Simulation summary

amorphous 2:1:1 indium-gallium-zinc oxide, O atom (neighbours Ga at 1.84 Å (which has 5 O), Zn at 1.87 Å (4 O), Zn at 1.89 Å (4 O)), quenched sample no. 6, free of defects, convolved with a 1 eV broadening function, energies calibrated on the observed peak of ZnO by LAK with a full core hole on r²SCAN geometries (remark: such values missed their lab check; a learned potential made the glass) -> O K-edge absorption onset at a cross section of 0.25 Mb 532.71 eV, center of gravity of the O K-edge absorption from 528 to 548 eV 538.90 eV, energy of the 1st of 3 peaks in the oxygen K-edge X-ray absorption spectrum 534.8 eV, energy of the 2nd of 3 maxima in the oxygen K-edge X-ray absorption spectrum 537.4 eV, photon energy at the 3rd of 3 O K-edge absorption maxima 542.1 eV
amorphous In-Ga-Zn oxide (In:Ga:Zn = 2:1:2), O atom (neighbours Ga at 1.95 Å (which has 4 O), Ga at 1.99 Å (4 O), Zn at 2.11 Å (5 O), In at 2.33 Å (5 O); 1.64 Å from the defect) at an O vacancy (charge +2; the missing O was bonded to 2 In, 1 Ga and 1 Zn; nearest metals Ga at 1.6 Å, Zn at 1.9 Å, In at 2.5 Å, In at 2.7 Å and In at 3.3 Å), 1 eV broadening, energy scale calibrated to ZnO's measured peak by LAK with a full core hole on r²SCAN geometries (remark: such values missed their lab check; a learned potential made the glass; includes a lasting rearrangement of the glass) -> O K-edge absorption onset at a cross section of 0.25 Mb 531.55 eV, center of gravity of the O K-edge absorption from 528 to 548 eV 538.66 eV, energy of the 1st of 3 peaks in the oxygen K-edge X-ray absorption spectrum 532.8 eV, energy of the 2nd of 3 maxima in the oxygen K-edge X-ray absorption spectrum 539.7 eV, photon energy at the 3rd of 3 O K-edge absorption maxima 545.4 eV
amorphous indium-gallium oxide (1:2 In:Ga), O atom (neighbours Ga at 1.84 Å (which has 4 O), Ga at 1.84 Å (4 O), In at 2.14 Å (7 O)), quenched sample no. 3, free of defects, convolved with a 1 eV broadening function, energies calibrated on the observed peak of ZnO by r²SCAN with half a core hole (remark: such values missed their lab check; a learned potential made the glass) -> O K-edge absorption onset at a cross section of 0.25 Mb 532.79 eV, center of gravity of the O K-edge absorption from 528 to 548 eV 539.31 eV, energy of the 1st of 2 peaks in the oxygen K-edge X-ray absorption spectrum 534.4 eV, energy of the 2nd of 2 maxima in the oxygen K-edge X-ray absorption spectrum 538.4 eV
amorphous 3:1:2 indium-gallium-zinc oxide, O atom (neighbours Ga at 1.85 Å (which has 4 O), Zn at 2.00 Å (3 O), In at 2.05 Å (5 O), Zn at 2.42 Å (6 O); 2.78 Å from the defect) at an O vacancy (charge 0; the missing O was bonded to 1 In and 2 Zn; nearest metals Zn at 1.7 Å, Zn at 1.8 Å, In at 1.8 Å, In at 3.2 Å and Ga at 3.5 Å), convolved with a 1 eV broadening function, energies calibrated on the observed peak of ZnO by r²SCAN with half a core hole (remark: such values missed their lab check; a learned potential made the glass) -> O K-edge absorption onset at a cross section of 0.25 Mb 531.78 eV, center of gravity of the O K-edge absorption from 528 to 548 eV 538.80 eV, energy of the 1st of 2 peaks in the oxygen K-edge X-ray absorption spectrum 535.3 eV, energy of the 2nd of 2 maxima in the oxygen K-edge X-ray absorption spectrum 540.8 eV
amorphous gallium-zinc oxide (1:1 Ga:Zn), O atom (of a hydroxyl; neighbours Zn at 1.92 Å (which has 4 O), Zn at 2.11 Å (4 O), Zn at 2.21 Å (4 O); H at 0.976 Å; 0.98 Å from the defect) at interstitial H (charge +1; as a hydroxyl; nearest metals Zn at 2.4 Å, Zn at 2.4 Å, Zn at 2.4 Å, Zn at 2.7 Å and Ga at 2.7 Å), convolved with a 1 eV broadening function, energies calibrated on the observed peak of ZnO by r²SCAN with half a core hole (remark: such values missed their lab check; a learned potential made the glass) -> O K-edge absorption onset at a cross section of 0.25 Mb 533.73 eV, center of gravity of the O K-edge absorption from 528 to 548 eV 539.96 eV, energy of the 1st of 2 peaks in the oxygen K-edge X-ray absorption spectrum 536.7 eV, energy of the 2nd of 2 maxima in the oxygen K-edge X-ray absorption spectrum 538.8 eV
amorphous 4:2:3 indium-gallium-zinc oxide, O atom (neighbours In at 2.11 Å (which has 5 O), In at 2.11 Å (5 O), In at 2.12 Å (5 O); 2.59 Å from the defect) at an O vacancy (charge +2; the missing O was bonded to 4 In; nearest metals In at 2.3 Å, In at 2.5 Å, In at 2.6 Å, Zn at 3.2 Å and In at 3.4 Å), convolved with a 1 eV broadening function, energies calibrated on the observed peak of ZnO by r²SCAN with a full core hole (remark: such values missed their lab check; a learned potential made the glass) -> O K-edge absorption onset at a cross section of 0.25 Mb 531.22 eV, center of gravity of the O K-edge absorption from 528 to 548 eV 538.15 eV, energy of the 1st of 3 peaks in the oxygen K-edge X-ray absorption spectrum 532.5 eV, energy of the 2nd of 3 maxima in the oxygen K-edge X-ray absorption spectrum 537.5 eV, photon energy at the 3rd of 3 O K-edge absorption maxima 539.6 eV
amorphous 4:1:1 indium-gallium-zinc oxide, O atom (of those within 4 Å) whose 1s level changes most at an O vacancy (charge 0) by LAK with a full core hole on r²SCAN geometries (remark: such values missed their lab check; a learned potential made the glass; some sites may ionize in a larger cell; some sites aren't minima in HSE06; some sites include a lasting rearrangement of the glass) -> O K-edge XAS onset energy averaged over the 3 sites coordinated by 3 In (at a cross section of 0.25 Mb, broadened by 1 eV, aligned to the experimental ZnO peak) 530.93 eV, O K-edge absorption onset averaged over the 3 sites bonded to 3 In and 1 Zn (0.25 Mb threshold, 1 eV broadening, calibrated to the measured ZnO peak) 531.00 eV, O K-edge XAS onset energy averaged over the 6 sites coordinated by 4 In (at a cross section of 0.25 Mb, broadened by 1 eV, aligned to the experimental ZnO peak) 531.24 eV, O K-edge XAS centroid (528–548 eV, 1 eV broadening, calibrated to the measured ZnO peak, averaged over 25 sites) 538.32 eV, center of gravity of the O K-edge absorption spectrum between 528 and 548 eV (broadened by 1 eV, calibrated against the measured peak of ZnO, lowest of 25 sites) 537.49 eV, spectral centre of mass of the O K-edge absorption (528 to 548 eV, 1 eV smearing, calibrated using the measured peak of ZnO, maximum among 25 sites) 538.78 eV
amorphous In-Zn oxide (In:Zn = 5:1), O atom (neighbours In at 2.10 Å (which has 5 O), In at 2.16 Å (6 O), In at 2.23 Å (6 O), In at 2.38 Å (6 O)), defect-free, quenched sample 7, rearranged to a lower form, 1 eV broadening, energy scale calibrated to ZnO's measured peak by LAK with a full core hole on r²SCAN geometries (remark: such values missed their lab check; a learned potential made the glass) -> O K-edge absorption onset at a cross section of 0.25 Mb 531.32 eV, center of gravity of the O K-edge absorption from 528 to 548 eV 538.21 eV, energy of the 1st of 3 peaks in the oxygen K-edge X-ray absorption spectrum 533.2 eV, energy of the 2nd of 3 maxima in the oxygen K-edge X-ray absorption spectrum 535.7 eV, photon energy at the 3rd of 3 O K-edge absorption maxima 539.7 eV
amorphous 3:2:1 indium-gallium-zinc oxide, O atom (neighbours Ga at 1.82 Å (which has 5 O), Zn at 1.91 Å (4 O), Zn at 1.93 Å (5 O)), quenched sample no. 4, free of defects, convolved with a 1 eV broadening function, energies calibrated on the observed peak of ZnO by r²SCAN with half a core hole (remark: such values missed their lab check; a learned potential made the glass) -> O K-edge absorption onset at a cross section of 0.25 Mb 532.57 eV, center of gravity of the O K-edge absorption from 528 to 548 eV 539.04 eV, energy of the 1st of 3 peaks in the oxygen K-edge X-ray absorption spectrum 535.9 eV, energy of the 2nd of 3 maxima in the oxygen K-edge X-ray absorption spectrum 540.3 eV, photon energy at the 3rd of 3 O K-edge absorption maxima 544.0 eV
amorphous indium-zinc oxide (1:1 In:Zn), O atom (neighbours Zn at 1.96 Å (which has 4 O), Zn at 2.02 Å (4 O), In at 2.24 Å (5 O), In at 2.26 Å (6 O)), quenched sample no. 6, free of defects, convolved with a 1 eV broadening function, energies calibrated on the observed peak of ZnO by r²SCAN with a full core hole (remark: such values missed their lab check; a learned potential made the glass) -> O K-edge absorption onset at a cross section of 0.25 Mb 531.96 eV, center of gravity of the O K-edge absorption from 528 to 548 eV 538.13 eV, energy of the 1st of 3 peaks in the oxygen K-edge X-ray absorption spectrum 534.2 eV, energy of the 2nd of 3 maxima in the oxygen K-edge X-ray absorption spectrum 536.1 eV, photon energy at the 3rd of 3 O K-edge absorption maxima 538.1 eV
amorphous indium-gallium oxide (1:1 In:Ga), O atom (neighbours In at 2.03 Å (which has 5 O), In at 2.09 Å (6 O), In at 2.12 Å (5 O)), quenched sample no. 5, free of defects, convolved with a 1 eV broadening function, energies calibrated on the observed peak of ZnO by LAK with a full core hole on r²SCAN geometries (remark: such values missed their lab check; a learned potential made the glass) -> O K-edge absorption onset at a cross section of 0.25 Mb 531.31 eV, center of gravity of the O K-edge absorption from 528 to 548 eV 538.46 eV, energy of the 1st of 5 peaks in the oxygen K-edge X-ray absorption spectrum 532.8 eV, energy of the 2nd of 5 maxima in the oxygen K-edge X-ray absorption spectrum 535.6 eV, photon energy at the 3rd of 5 O K-edge absorption maxima 537.1 eV, photon energy of the 4th of 5 absorption maxima at the oxygen K edge 540.9 eV
amorphous 1:2:1 indium-gallium-zinc oxide, O atom (of a hydroxyl; neighbours Ga at 1.88 Å (which has 4 O), In at 2.11 Å (4 O); H at 1.005 Å; 1.0 Å from the defect) at interstitial H (charge +1; as a hydroxyl; nearest metals Ga at 2.4 Å, Ga at 2.5 Å, In at 2.6 Å, Ga at 2.7 Å and In at 3.0 Å), convolved with a 1 eV broadening function, energies calibrated on the observed peak of ZnO by r²SCAN with half a core hole (remark: such values missed their lab check; a learned potential made the glass) -> O K-edge absorption onset at a cross section of 0.25 Mb 533.55 eV, center of gravity of the O K-edge absorption from 528 to 548 eV 540.44 eV, energy of the 1st of 2 peaks in the oxygen K-edge X-ray absorption spectrum 535.0 eV, energy of the 2nd of 2 maxima in the oxygen K-edge X-ray absorption spectrum 541.2 eV
amorphous indium-zinc oxide (2:1 In:Zn), O atom (neighbours In at 2.17 Å (which has 6 O), In at 2.20 Å (3 O), In at 2.23 Å (6 O), In at 2.34 Å (6 O); 3.5 Å from the defect) at an O vacancy (charge 0; the missing O was bonded to 3 In; nearest metals In at 1.7 Å, In at 1.8 Å, In at 2.8 Å, In at 3.3 Å and In at 3.7 Å), convolved with a 1 eV broadening function, energies calibrated on the observed peak of ZnO by LAK with a full core hole on r²SCAN geometries (remark: such values missed their lab check; a learned potential made the glass) -> O K-edge absorption onset at a cross section of 0.25 Mb 530.97 eV, center of gravity of the O K-edge absorption from 528 to 548 eV 537.95 eV, energy of the 1st of 3 peaks in the oxygen K-edge X-ray absorption spectrum 533.2 eV, energy of the 2nd of 3 maxima in the oxygen K-edge X-ray absorption spectrum 536.5 eV, photon energy at the 3rd of 3 O K-edge absorption maxima 538.6 eV
amorphous In-Ga-Zn oxide (In:Ga:Zn = 2:1:3), O atom (neighbours Ga at 1.82 Å (which has 4 O), Zn at 1.99 Å (4 O), Zn at 2.04 Å (5 O), Zn at 2.23 Å (5 O)), defect-free, quenched sample 5, 1 eV broadening, energy scale calibrated to ZnO's measured peak by r²SCAN with a full core hole (remark: such values missed their lab check; a learned potential made the glass) -> O K-edge absorption onset at a cross section of 0.25 Mb 532.48 eV, center of gravity of the O K-edge absorption from 528 to 548 eV 538.44 eV, energy of the 1st of 3 peaks in the oxygen K-edge X-ray absorption spectrum 535.0 eV, energy of the 2nd of 3 maxima in the oxygen K-edge X-ray absorption spectrum 537.2 eV, photon energy at the 3rd of 3 O K-edge absorption maxima 544.9 eV
amorphous InGaZnO4 of low density (4.75 g/cm³), O atom (neighbours Ga at 1.89 Å (which has 4 O), Ga at 1.91 Å (4 O), Zn at 1.95 Å (4 O); 2.12 Å from the defect) at an O vacancy (charge +2; the missing O was bonded to 2 In and 1 Ga; nearest metals Ga at 2.0 Å, In at 2.4 Å, Zn at 2.8 Å, Ga at 2.8 Å and In at 2.8 Å), 1 eV broadening, energy scale calibrated to ZnO's measured peak by r²SCAN with half a core hole (remark: such values missed their lab check; a learned potential made the glass; includes a lasting rearrangement of the glass) -> O K-edge absorption onset at a cross section of 0.25 Mb 532.20 eV, center of gravity of the O K-edge absorption from 528 to 548 eV 538.84 eV, energy of the 1st of 3 peaks in the oxygen K-edge X-ray absorption spectrum 534.9 eV, energy of the 2nd of 3 maxima in the oxygen K-edge X-ray absorption spectrum 537.3 eV, photon energy at the 3rd of 3 O K-edge absorption maxima 540.7 eV
amorphous 2:3:1 indium-gallium-zinc oxide, O atom (neighbours Ga at 1.92 Å (which has 5 O), In at 2.13 Å (6 O), In at 2.19 Å (6 O), Zn at 2.36 Å (5 O)), quenched sample #5, defects: none, rearranged to lower energy, broadening: 1 eV, energy calibration: measured ZnO peak by LAK with a full core hole on r²SCAN geometries (remark: such values missed their lab check; a learned potential made the glass) -> O K-edge absorption onset at a cross section of 0.25 Mb 531.63 eV, center of gravity of the O K-edge absorption from 528 to 548 eV 538.44 eV, energy of the 1st of 4 peaks in the oxygen K-edge X-ray absorption spectrum 533.6 eV, energy of the 2nd of 4 maxima in the oxygen K-edge X-ray absorption spectrum 538.4 eV, photon energy at the 3rd of 4 O K-edge absorption maxima 541.1 eV, photon energy of the 4th of 4 absorption maxima at the oxygen K edge 545.7 eV
amorphous In-Zn oxide (In:Zn = 1:3), O atom (neighbours Zn at 1.96 Å (which has 4 O), Zn at 2.00 Å (4 O), Zn at 2.01 Å (4 O), In at 2.37 Å (6 O)), defect-free, quenched sample 6, 1 eV broadening, energy scale calibrated to ZnO's measured peak by LAK with a full core hole on r²SCAN geometries (remark: such values missed their lab check; a learned potential made the glass) -> O K-edge absorption onset at a cross section of 0.25 Mb 531.63 eV, center of gravity of the O K-edge absorption from 528 to 548 eV 538.49 eV, energy of the 1st of 3 peaks in the oxygen K-edge X-ray absorption spectrum 533.5 eV, energy of the 2nd of 3 maxima in the oxygen K-edge X-ray absorption spectrum 536.5 eV, photon energy at the 3rd of 3 O K-edge absorption maxima 546.1 eV
amorphous indium-gallium oxide (2:1 In:Ga), mean spectrum of 8 random O atoms, quenched sample no. 7, free of defects, convolved with a 1 eV broadening function, energies calibrated on the observed peak of ZnO by r²SCAN with half a core hole (remark: such values missed their lab check; a learned potential made the glass) -> O K-edge absorption onset at a cross section of 0.25 Mb 531.72 eV, center of gravity of the O K-edge absorption from 528 to 548 eV 538.61 eV, energy of the 1st of 2 peaks in the oxygen K-edge X-ray absorption spectrum 533.8 eV, energy of the 2nd of 2 maxima in the oxygen K-edge X-ray absorption spectrum 538.4 eV
amorphous gallium-zinc oxide (1:5 Ga:Zn), O atom (neighbours Ga at 1.81 Å (which has 4 O), Zn at 1.91 Å (4 O), Zn at 2.01 Å (4 O)), quenched sample no. 2, free of defects, convolved with a 1 eV broadening function, energies calibrated on the observed peak of ZnO by r²SCAN with a full core hole (remark: such values missed their lab check; a learned potential made the glass) -> O K-edge absorption onset at a cross section of 0.25 Mb 532.07 eV, center of gravity of the O K-edge absorption from 528 to 548 eV 538.41 eV, energy of the 1st of 2 peaks in the oxygen K-edge X-ray absorption spectrum 536.1 eV, energy of the 2nd of 2 maxima in the oxygen K-edge X-ray absorption spectrum 545.7 eV
amorphous indium-gallium oxide (1:5 In:Ga), O atom (neighbours Ga at 1.90 Å (which has 4 O), Ga at 1.98 Å (4 O), Ga at 2.01 Å (4 O); 1.87 Å from the defect) at an O vacancy (charge +2; the missing O was bonded to 3 Ga; nearest metals Ga at 1.8 Å, Ga at 1.9 Å, Ga at 3.3 Å, Ga at 3.5 Å and Ga at 3.6 Å), convolved with a 1 eV broadening function, energies calibrated on the observed peak of ZnO by r²SCAN with a full core hole (remark: such values missed their lab check; a learned potential made the glass; includes a lasting rearrangement of the glass) -> O K-edge absorption onset at a cross section of 0.25 Mb 532.33 eV, center of gravity of the O K-edge absorption from 528 to 548 eV 538.66 eV, energy of the 1st of 4 peaks in the oxygen K-edge X-ray absorption spectrum 533.4 eV, energy of the 2nd of 4 maxima in the oxygen K-edge X-ray absorption spectrum 537.3 eV, photon energy at the 3rd of 4 O K-edge absorption maxima 542.0 eV, photon energy of the 4th of 4 absorption maxima at the oxygen K edge 546.3 eV
amorphous In2O3, O atom (neighbours In at 2.15 Å (which has 5 O), In at 2.16 Å (6 O), In at 2.18 Å (6 O), In at 2.42 Å (5 O); 2.75 Å from the defect) at an O vacancy (charge 0; the missing O was bonded to 4 In; nearest metals In at 1.8 Å, In at 1.9 Å, In at 2.2 Å, In at 2.9 Å and In at 3.5 Å), 1 eV broadening, energy scale calibrated to ZnO's measured peak by r²SCAN with a full core hole (remark: such values missed their lab check; a learned potential made the glass; it may ionize in a larger cell) -> O K-edge absorption onset at a cross section of 0.25 Mb 531.34 eV, center of gravity of the O K-edge absorption from 528 to 548 eV 538.16 eV, energy of the 1st of 3 peaks in the oxygen K-edge X-ray absorption spectrum 533.1 eV, energy of the 2nd of 3 maxima in the oxygen K-edge X-ray absorption spectrum 538.7 eV, photon energy at the 3rd of 3 O K-edge absorption maxima 543.7 eV
amorphous indium-zinc oxide (1:2 In:Zn), O atom (of a hydroxyl; neighbours Zn at 2.02 Å (which has 4 O), In at 2.16 Å (5 O), In at 2.34 Å (6 O); H at 1.010 Å; 1.01 Å from the defect) at interstitial H (charge +1; as a hydroxyl; nearest metals Zn at 2.4 Å, Zn at 2.6 Å, Zn at 2.6 Å, In at 2.7 Å and In at 2.8 Å), convolved with a 1 eV broadening function, energies calibrated on the observed peak of ZnO by r²SCAN with half a core hole (remark: such values missed their lab check; a learned potential made the glass) -> O K-edge absorption onset at a cross section of 0.25 Mb 532.99 eV, center of gravity of the O K-edge absorption from 528 to 548 eV 540.26 eV, energy of the 1st of 3 peaks in the oxygen K-edge X-ray absorption spectrum 535.2 eV, energy of the 2nd of 3 maxima in the oxygen K-edge X-ray absorption spectrum 537.8 eV, photon energy at the 3rd of 3 O K-edge absorption maxima 541.0 eV
amorphous Ga-Zn oxide (Ga:Zn = 5:1), mean spectrum of 8 random O atoms, defect-free, quenched sample 7, 1 eV broadening, energy scale calibrated to ZnO's measured peak by r²SCAN with a full core hole (remark: such values missed their lab check; a learned potential made the glass) -> O K-edge absorption onset at a cross section of 0.25 Mb 532.65 eV, center of gravity of the O K-edge absorption from 528 to 548 eV 539.01 eV, energy of the 1st of 2 peaks in the oxygen K-edge X-ray absorption spectrum 534.8 eV, energy of the 2nd of 2 maxima in the oxygen K-edge X-ray absorption spectrum 538.0 eV
amorphous 1:3:2 indium-gallium-zinc oxide, O atom (neighbours Ga at 1.87 Å (which has 4 O), Zn at 2.13 Å (5 O), Ga at 2.19 Å (5 O), In at 2.26 Å (6 O); 2.6 Å from the defect) at an O vacancy (charge +2; the missing O was bonded to 1 In and 2 Ga; nearest metals In at 2.2 Å, Ga at 2.4 Å, Ga at 2.8 Å, Ga at 2.9 Å and Zn at 3.0 Å), convolved with a 1 eV broadening function, energies calibrated on the observed peak of ZnO by r²SCAN with half a core hole (remark: such values missed their lab check; a learned potential made the glass) -> O K-edge absorption onset at a cross section of 0.25 Mb 531.86 eV, center of gravity of the O K-edge absorption from 528 to 548 eV 538.99 eV, energy of the 1st of 4 peaks in the oxygen K-edge X-ray absorption spectrum 533.7 eV, energy of the 2nd of 4 maxima in the oxygen K-edge X-ray absorption spectrum 536.9 eV, photon energy at the 3rd of 4 O K-edge absorption maxima 540.6 eV, photon energy of the 4th of 4 absorption maxima at the oxygen K edge 542.8 eV